Computed values

Si (#227), interstitial Cr at the Frank partial of vacancy type, Burgers vector 1/3⟨111⟩, line along ⟨110⟩, fault plane (111), core structure: 5/7 ring, with every atom fourfold, one defect per 15.4 Å of line
functional: HSE06 on r2SCAN geometries
remark: not checked against measurements
most stable charge state at the dislocation core with the Fermi level at mid-gap: 1 e
most stable charge state in the bulk with the Fermi level at mid-gap: 1 e
+1/0 charge-state transition energy at the dislocation core, referenced to the bulk valence band edge: 0.65 eV